DFT results

When anti-site disordering in orthorhombic Al-Ni compound Al3Ni in Pnma, No. 62 (long-range order parameter 0.00, where 1 is ordered and 0 random) is calculated with GGA-PBEsol (remark: the lattice partly rebuilt itself on relaxing; a cell changed shape, which a film might not allow), the typical Ni–Ni nearest-neighbor distance is 2.62 angstrom, the typical dNN(Ni→Al) is 2.37 angstrom and the typical Al–Al nearest-neighbor distance is 2.66 angstrom.
When Ni randomly substituted for Si in cubic nickel disilicide in Fm-3m, No. 225 (12.1 per 100 lattice sites, or 18% of the Si sites) is calculated with GGA-PBEsol, the typical Ni–Ni nearest-neighbor distance is 2.41 angstrom, the typical dNN(Ni→Si) is 2.26 angstrom and the typical Si–Si nearest-neighbor distance is 2.64 angstrom.
We ran GGA-PBEsol on randomly placed Al atoms on Ni sites in Ni2Al3 in P-3m1 (3.0 per 100 lattice sites, or 8% of the Ni sites) and found that its typical Ni–Ni nearest-neighbor distance is 2.72 angstrom, its typical dNN(Ni→Al) is 2.41 angstrom and its typical Al–Al nearest-neighbor distance is 2.68 angstrom.
When Si randomly substituted for Ni in orthorhombic nickel monosilicide in Pnma, No. 62 (6.2 per 100 lattice sites, or 12% of the Ni sites) is calculated with GGA-PBEsol (remark: a cell changed shape, which a film might not allow), the typical Ni–Ni nearest-neighbor distance is 2.54 angstrom, the typical dNN(Ni→Si) is 2.28 angstrom and the typical Si–Si nearest-neighbor distance is 2.52 angstrom.